First-principles data

amorphous indium gallium zinc oxide with an atomic ratio of In:Ga:Zn = 1:3:6, O atom (of a hydroxyl; neighbours Zn at 1.97 Å (which has 4 O), Zn at 2.07 Å (4 O), In at 2.34 Å (6 O); H at 0.993 Å; 0.99 Å from the defect) at interstitial H (charge +1; as a hydroxyl; nearest metals Zn at 2.3 Å, Zn at 2.4 Å, Zn at 2.5 Å, Zn at 2.6 Å and In at 2.8 Å)
functional: HSE06 ΔSCF on r2SCAN geometries
remark: a learned potential made the glass; includes a lasting rearrangement of the glass; without the cell's charged background, about 0.2 eV higher per unit of positive charge
XPS chemical shift ΔE_b of the O 1s level relative to its mean in the defect-free film: 1.30 eV

alpha-Al2O3 [R-3c], Hf on Al's site next to La on Al's site, charge +1, atom: O with 3 Al at 1.85 to 2.03 Å and 1 Hf at 2.01 Å, 2.0 Å from the defect
functional: HSE06 ΔSCF on r2SCAN geometries
remark: such values missed their lab check
O 1s XPS chemical shift relative to the defect-free host: 0.48 eV

SiO2(101) (α-cristobalite, single SiOH: 4.9 nm⁻²), O atom (in C3H11AlNO3; bonded to O and Al; accepting an H bond from O) of the adsorbed product of the step O-AlH2(NMe3)* + O3 → O-AlH(NMe3)(OOOH)* (earlier: AlH3(NMe3) binds at O-H and loses H as H2), θ = 0.61 nm⁻²
functional: r2SCAN ΔSCF on r2SCAN+rVV10 geometries
remark: not checked against measurements; the product may have lower forms; less sure, as electrons probably drifted into a level that the hole pulls down
O 1s binding energy shift relative to O bonded to O in gas-phase O3: -2.82 eV
final-state contribution ΔE_final to the O 1s BE shift from O bonded to a neighboring O in gaseous O3: -1.56 eV

amorphous ZrO2 on an amorphous SiO2 substrate, O atom (bonded to 2 Si at 1.71 to 1.76 Å and 1 Zr at 2.17 Å; 1.5 Å from the defect's centre; 0.7 Å into the amorphous SiO2 from the interface) at an O vacancy (charge +2; 0.3 Å into the amorphous ZrO2 from the interface) in a stack
functional: r2SCAN ΔSCF on HSE06 geometries
remark: atoms' shifts narrowly missed their lab check; one small model of the interface; includes a wider rearrangement of the stack; atoms move off their sites
ΔE_B(O 1s) relative to the same atom in the defect-free system: 3.34 eV

amorphous HfO2 on an amorphous InGaZnO4 substrate, O atom (bonded to 3 Hf at 1.99 to 2.04 Å; 5.8 Å into the amorphous HfO2 from the interface) in a stack
functional: PBEsol ΔSCF on HSE06 geometries
remark: atoms' shifts narrowly missed their lab check; one small model of the interface
O 1s XPS peak shift towards higher binding energy from the average position inside the amorphous HfO2: 0.18 eV
initial-state contribution to the O 1s core-level shift relative to the mean line inside the amorphous HfO2: 0.03 eV
total minus initial-state O 1s core-level shift (both relative to the mean line inside the amorphous HfO2): 0.15 eV

(111)Si/SiO2 structure (model no. 2), O atom (bonded to 3 Si at 1.75 to 1.89 Å; 1.8 Å from the defect's centre; 1.4 Å into the amorphous SiO2 from the interface) at a Si dangling bond (backed by three O) (charge +1; 1.0 Å into the amorphous SiO2 from the interface) in a stack
functional: r2SCAN ΔSCF on HSE06 geometries
remark: atoms' shifts narrowly missed their lab check; one small model of the interface
ΔE_B(O 1s) referenced to the average line position inside the a-SiO2 layer without the defect: 1.64 eV

hydroxylated h-La2O3(0001) with 10.0 OH nm⁻², O atom (bonded to C; accepting 3 H bonds from O) of intact adsorbed hexafluoroacetylacetone (enol), θ = 0.83 nm⁻²
functional: PBEsol ΔSCF on r2SCAN+rVV10 geometries
remark: not checked against measurements; one of several forms of this termination; the surface is metastable, as it has a lower form; a bond of the surface opens; a little less sure, as it converged slowly
ΔE_B(O 1s) vs. O bonded to C in gas-phase Hhfac: -4.17 eV

amorphous In2O3 (a-In2O3), O atom (neighbours In at 2.13 Å (which has 4 O), In at 2.16 Å (6 O), In at 2.19 Å (5 O); 2.75 Å from the defect) at interstitial H (charge -1; as H on metal; nearest metals In at 1.8 Å, In at 2.0 Å, In at 3.1 Å, In at 3.2 Å and In at 3.2 Å)
functional: LAK ΔSCF on r2SCAN geometries
remark: not checked against measurements; a learned potential made the glass; usually not the lowest form at this charge; without the cell's charged background, about 0.2 eV higher per unit of positive charge
XPS chemical shift ΔE_b of the O 1s level relative to its mean in the defect-free film: -0.70 eV

hydroxylated monoclinic HfO2 (-111) facet with 2.3 terminal OH and 2.3 μ-OH groups per nm², O atom (in C8H19N2OW; bonded to H and W, and to Hf of the surface) of the adsorbed product of the step O-W(NtBu)2(NMe2)* + H2O → O-W(NtBu)2(OH)* + HNMe2 (earlier: W(NtBu)2(NMe2)2 binds at O-H and loses NMe2 as HNMe2), θ = 0.76 nm⁻²
functional: PBEsol ΔSCF on r2SCAN+rVV10 geometries
remark: not checked against measurements; the product may have lower forms
O 1s binding energy shift relative to O bonded to 2 H in gas-phase H2O: -2.37 eV

amorphous In-Zn oxide (In:Zn = 5:1), O atom (neighbours In at 2.11 Å (which has 5 O), In at 2.25 Å (6 O), In at 2.30 Å (5 O), In at 2.34 Å (6 O); 2.25 Å from the defect) at an O vacancy (charge +2; the missing O was bonded to 4 In; nearest metals In at 2.3 Å, In at 2.7 Å, In at 2.7 Å, In at 2.8 Å and In at 3.4 Å)
functional: LAK ΔSCF on r2SCAN geometries
remark: not checked against measurements; a learned potential made the glass; without the cell's charged background, about 0.2 eV higher per unit of positive charge
XPS chemical shift ΔE_b of the O 1s level relative to its mean in the defect-free film: 0.97 eV

amorphous InGaZnO4 of low density (5.53 g/cm³), O atom (of those within 4 Å) whose 1s level changes most at an O vacancy holding one H (charge -1; with two electrons trapped on metals)
functional: HSE06 ΔSCF on r2SCAN geometries
remark: not checked against measurements; a learned potential made the glass; without the cell's charged background, about 0.2 eV higher per unit of positive charge; some sites may ionize in a larger cell; some sites aren't minima in HSE06; some sites include a lasting rearrangement of the glass; most sites are probably less stable than at charge +1
site-averaged O 1s CLS (29 sites, site BE minus mean O BE in the defect-free film): -0.32 eV
ΔBE(O 1s) relative to the O mean in the defect-free film (min of 29 sites): -1.30 eV
XPS binding-energy shift of O 1s from the oxygen average in the defect-free film (highest value among 29 sites): 0.94 eV
mean O 1s binding-energy shift of the 3 sites coordinated by 2 In and 2 Zn, referenced to the mean for O in the defect-free film: -0.58 eV

a-GaZnO (Ga:Zn = 1:2), O atom (of a hydroxyl; neighbours Zn at 2.00 Å (which has 4 O), Zn at 2.06 Å (4 O), Ga at 2.12 Å (3 O); H at 0.996 Å; 1.0 Å from the defect) at interstitial H (charge -1; as a hydroxyl; nearest metals Zn at 2.5 Å, Ga at 2.5 Å, Zn at 2.6 Å, Ga at 2.7 Å and Zn at 2.8 Å)
functional: HSE06 ΔSCF on r2SCAN geometries
remark: a learned potential made the glass; it may ionize in a larger cell; metals trap two of the electrons, and in HSE06 such forms are almost never as stable as charge +1; without the cell's charged background, about 0.2 eV higher per unit of positive charge
XPS chemical shift ΔE_b of the O 1s level relative to its mean in the defect-free film: 0.89 eV

amorphous Al2O3 on an amorphous InGaZn4O7 substrate, O atom (bonded to 1 H at 0.99 Å and 2 Al at 1.78 to 1.85 Å; bonded to the added H; 2.4 Å into the amorphous Al2O3 from the interface) at an O vacancy with added H (charge +3; 2.6 Å into the amorphous Al2O3 from the interface) in a stack
functional: HSE06 ΔSCF
remark: atoms' shifts narrowly missed their lab check; one small model of the interface; includes a wider rearrangement of the stack; atoms move off their sites; the passivant doesn't stay bonded at the defect
ΔE_B(O 1s) relative to the same atom in the defect-free system: 2.52 eV

SiO2 on (110)-oriented Si0.75Ge0.25 strained to match the silicon lattice, O atom (bonded to 2 Si at 1.61 to 1.68 Å with an angle of 140°; 3.3 Å from the defect's centre; 0.8 Å into the amorphous SiO2 from the interface) at a Si dangling bond (backed by three Si, a centre of the Pb family) (charge -1; 0.5 Å into the Si0.75Ge0.25 from the interface) in a stack
functional: r2SCAN ΔSCF on HSE06 geometries
remark: atoms' shifts narrowly missed their lab check; one small model of the interface
ΔE_B(O 1s) relative to the same atom in the defect-free system: -0.54 eV

Al2O3 on gallium-terminated (001) GaSb, O atom (bonded to 1 Al at 1.81 Å and 2 Ga at 1.89 to 1.95 Å; 0.5 Å into the amorphous Al2O3 from the interface) in a stack
functional: HSE06 ΔSCF
remark: atoms' shifts narrowly missed their lab check; one small model of the interface
O 1s XPS peak shift towards higher binding energy from the average position inside the amorphous Al2O3: -0.79 eV

Hf0.5Zr0.5O2 (orthorhombic, (100) orientation) on SiO2 (amorphous), O atom (bonded to 1 O at 1.46 Å, 2 Hf at 2.10 to 2.29 Å and 1 Zr at 2.21 Å; 2.5 Å from the defect's centre; 2.1 Å into the orthorhombic Hf0.5Zr0.5O2 from the interface) at an O vacancy with added 2 F (charge +2; 0.3 Å into the orthorhombic Hf0.5Zr0.5O2 from the interface) in a stack
functional: PBEsol ΔSCF on HSE06 geometries
remark: atoms' shifts narrowly missed their lab check; one small model of the interface; the alloy is an ordered stand-in; the defect has rebonded away from its first site; a final state kept from drawing electrons into an empty level
oxygen 1s binding-energy shift relative to the mean line inside defect-free orthorhombic Hf0.5Zr0.5O2: 3.18 eV
initial-state (ground-state) contribution to the O 1s CLS vs. the mean line in pristine orthorhombic Hf0.5Zr0.5O2: 2.85 eV
final-state (screening) component of the O 1s binding-energy shift with respect to the mean peak position inside the orthorhombic Hf0.5Zr0.5O2 without the defect: 0.33 eV

amorphous ZrO2 on an amorphous Al2O3 substrate, O atom (bonded to 1 H at 0.97 Å and 3 Zr at 2.17 to 2.66 Å; bonded to the added H; 2.0 Å into the amorphous ZrO2 from the interface) at interstitial H (charge +1; 2.4 Å into the amorphous ZrO2 from the interface) in a stack
functional: PBEsol ΔSCF on HSE06 geometries
remark: atoms' shifts narrowly missed their lab check; one small model of the interface
ΔE_B(O 1s) referenced to the average line position inside the a-ZrO2 layer without the defect: 1.29 eV
O 1s ΔBE (initial-state part, ref. mean BE inside a-ZrO2 without the defect): 0.63 eV
final-state contribution to the O 1s core-level shift relative to the mean line inside defect-free amorphous ZrO2: 0.66 eV

SiO2 on 4H-SiC(0001) and (000-1) (model 3), O atom (bonded to 2 Si at 1.64 to 1.66 Å with an angle of 135°; 2.6 Å from the defect's centre; 1.7 Å into the amorphous SiO2 from the interface at the C face (000-1) of 4H-SiC) at an O vacancy (charge 0; 1.7 Å into the amorphous SiO2 from the interface at the C face (000-1) of 4H-SiC) in a stack
functional: HSE06 ΔSCF
remark: atoms' shifts narrowly missed their lab check; one small model of the interface
ΔE_B(O 1s) referenced to the average line position inside the a-SiO2 layer without the defect: -0.76 eV

Si(001)–HfO2 interface, O atom (bonded to 2 Hf at 1.97 Å with an angle of 148°; 1.0 Å from the defect's centre; 2.6 Å into the amorphous HfO2 from the interface) at an O vacancy (charge +2; 2.7 Å into the amorphous HfO2 from the interface) in a stack
functional: r2SCAN ΔSCF on HSE06 geometries
remark: atoms' shifts narrowly missed their lab check; one small model of the interface; includes a wider rearrangement of the stack; atoms move off their sites
ΔE_B(O 1s) relative to the same atom in the defect-free system: 0.50 eV

TiN(111)–Hf0.5Zr0.5O2–TiN(111) sandwich structure with Hf0.5Zr0.5O2 in the orthorhombic phase, O atom (bonded to 3 Ti at 2.06 to 2.54 Å and 2 Hf at 2.17 to 2.27 Å; 2.6 Å from the defect's centre; 1.5 Å outside the electrode's outer plane that the polarization points away from) at interstitial H (1.8 Å into the orthorhombic Hf0.5Zr0.5O2 from the electrode's outer plane that the polarization points away from) in a stack
functional: r2SCAN ΔSCF
remark: atoms' shifts narrowly missed their lab check; one small model of the interface; the stack's own moments are left out
ΔE_B(O 1s) relative to the same atom in the defect-free system: -0.15 eV

amorphous Al2O3 sandwiched between TiN(001) electrodes, added O atom (bonded to 6 Ti at 2.16 to 2.21 Å; 4.2 Å into the electrode from the electrode's outer plane) at O on N's site (4.2 Å into the electrode from the electrode's outer plane) in a stack
functional: LAK ΔSCF on r2SCAN geometries
remark: atoms' shifts narrowly missed their lab check; one small model of the interface; the stack has a lower, rebuilt form; the shift's zero is unsure by a few tenths of an eV; includes this model's interface dipole
E_B(O 1s) − ⟨E_B⟩(O 1s in defect-free amorphous Al2O3, 3–5.5 Å from the metal): -1.40 eV

amorphous indium gallium zinc oxide with an atomic ratio of In:Ga:Zn = 2:3:1, O atom (of a hydroxyl; neighbours Ga at 1.90 Å (which has 4 O), In at 2.25 Å (6 O), Zn at 2.25 Å (5 O); H at 0.970 Å; 0.97 Å from the defect) at an O vacancy holding two H (charge +2; as one H on metal and a hydroxyl; the missing O was bonded to 1 In, 2 Ga and 1 Zn; nearest metals Ga at 1.8 Å, Ga at 2.3 Å, In at 2.4 Å, Zn at 2.8 Å and Ga at 3.4 Å)
functional: LAK ΔSCF on r2SCAN geometries
remark: a learned potential made the glass; without the cell's charged background, about 0.2 eV higher per unit of positive charge
XPS chemical shift ΔE_b of the O 1s level relative to its mean in the defect-free film: 2.48 eV

HfO2/SiO2 on Si0.75Ge0.25(001) strained to Si, O atom (bonded to 3 Si at 1.78 to 1.90 Å; 2.3 Å from the defect's centre; 1.8 Å into the amorphous SiO2 from the Si0.75Ge0.25/SiO2 interface at the channel's upper face) at a Si dangling bond (backed by one Ge, one O and one Si) with added O (charge +1; 0.2 Å into the Si0.75Ge0.25 from the Si0.75Ge0.25/SiO2 interface at the channel's upper face) in a stack
functional: HSE06 ΔSCF
remark: atoms' shifts narrowly missed their lab check; one small model of the interface; the alloy is an ordered stand-in; the defect has rebonded away from its first site
ΔE_B(O 1s) relative to the same atom in the defect-free system: 1.83 eV

bare W(110), O atom (in ClOW; bonded to W, and to W of the surface) of reacted WOCl4 (split into ClOW (on W) and 3 × Cl (on W)), coverage 0.88 per nm²
functional: PBEsol ΔSCF on r2SCAN+rVV10 geometries
remark: not checked against measurements; other products may be lower
ΔBE(O 1s) vs. O bonded to W in WOCl4(g) (adsorbate-free surface work function Φ added): -3.68 eV

m-zirconium(IV) oxide, complex formed by a strontium atom occupying a zirconium lattice site and a tantalum atom occupying a zirconium lattice site, charge -1, atom: O with 1 Ta at 1.95 Å, 1 Zr at 2.00 Å and 1 Sr at 2.29 Å, 2.0 Å from the defect
functional: PBEsol ΔSCF on r2SCAN geometries
remark: such values missed their lab check
ΔE_B(O 1s) relative to the same site in the perfect lattice: -0.17 eV
O 1s core-level binding energy shift relative to the average over O sites in the perfect crystal: -0.39 eV

a-InZnO (In:Zn = 2:1), O atom (neighbours Zn at 1.90 Å (which has 5 O), In at 2.09 Å (5 O), In at 2.13 Å (6 O), In at 2.25 Å (6 O)), pristine structure from quench run 6
functional: r2SCAN ΔSCF
remark: not checked against measurements; a learned potential made the glass
XPS chemical shift ΔE_b of the O 1s level relative to its mean in the defect-free film: -0.15 eV

Si(001)–Si2N2O interface, O atom (bonded to 2 Si at 1.58 to 1.61 Å with an angle of 147°; 3.0 Å from the defect's centre; 2.6 Å into the amorphous Si2N2O from the interface) at a Si dangling bond (backed by two N and one O) with added F (charge 0; 3.2 Å into the amorphous Si2N2O from the interface) in a stack
functional: PBEsol ΔSCF on HSE06 geometries
remark: atoms' shifts narrowly missed their lab check; one small model of the interface
ΔE_B(O 1s) referenced to the average line position inside the a-Si2N2O layer without the defect: -0.12 eV
O 1s ΔBE (initial-state part, ref. mean BE inside a-Si2N2O without the defect): -0.12 eV
final-state contribution to the O 1s core-level shift relative to the mean line inside defect-free amorphous Si2N2O: 0.00 eV

amorphous indium gallium zinc oxide with an atomic ratio of In:Ga:Zn = 2:1:2, O atom (neighbours Ga at 1.85 Å (which has 5 O), Zn at 1.97 Å (4 O), In at 2.20 Å (6 O), In at 2.58 Å (6 O)), pristine structure from quench run 6
functional: r2SCAN ΔSCF
remark: not checked against measurements; a learned potential made the glass
XPS chemical shift ΔE_b of the O 1s level relative to its mean in the defect-free film: -0.43 eV

hydroxylated wurtzite ZnO(0001) (5.6 bridging OH/nm²), O atom (in C2H5OZn; bonded to C and Zn, and to Zn of the surface) of the adsorbed product of the step O-ZnEt* + H2O2 → O-Zn(OEt)* + H2O (earlier: ZnEt2 binds at O-H and loses Et as C2H6), θ = 0.92 nm⁻²
functional: r2SCAN ΔSCF on r2SCAN+rVV10 geometries
remark: not checked against measurements; the slab has an unscreened polarization field; the product may have lower forms
ΔE_B(O 1s) relative to gas-phase H2O2 (O bonded to H and O): -6.71 eV
ΔBE_i(O 1s) vs. gas-phase H2O2, O bonded to H and O: -3.66 eV
final-state (screening) part of the O 1s shift relative to O bonded to H and O in gaseous H2O2: -3.05 eV

amorphous In-Ga-Zn oxide (In:Ga:Zn = 1:1:4), O atom (of a hydroxyl; neighbours Zn at 2.05 Å (which has 4 O), Zn at 2.12 Å (5 O), Zn at 2.13 Å (5 O); H at 0.965 Å; 0.97 Å from the defect) at interstitial H (charge -1; as a hydroxyl; nearest metals Zn at 2.5 Å, Zn at 2.5 Å, In at 2.7 Å, Zn at 2.7 Å and Zn at 2.8 Å)
functional: HSE06 ΔSCF on r2SCAN geometries
remark: a learned potential made the glass; metals trap two of the electrons, and in HSE06 such forms are almost never as stable as charge +1; includes a lasting rearrangement of the glass; without the cell's charged background, about 0.2 eV higher per unit of positive charge
XPS chemical shift ΔE_b of the O 1s level relative to its mean in the defect-free film: 1.13 eV

amorphous indium gallium zinc oxide with an atomic ratio of In:Ga:Zn = 3:1:1, O atom (neighbours Ga at 1.85 Å (which has 4 O), In at 2.07 Å (6 O), In at 2.14 Å (6 O)), pristine structure from quench run 5
functional: LAK ΔSCF on r2SCAN geometries
remark: not checked against measurements; a learned potential made the glass
XPS chemical shift ΔE_b of the O 1s level relative to its mean in the defect-free film: 0.33 eV

1L MoS2 covered by amorphous HfO2, O atom (bonded to 3 Hf at 1.97 to 2.20 Å; 2.1 Å from the defect's centre; 3.3 Å into the amorphous HfO2 from the interface) at an O vacancy (charge 0; 4.2 Å into the amorphous HfO2 from the interface) in a stack
functional: r2SCAN ΔSCF on HSE06+D3(BJ) geometries
remark: atoms' shifts narrowly missed their lab check; one small model of the interface
ΔE_B(O 1s) relative to the same atom in the defect-free system: 0.38 eV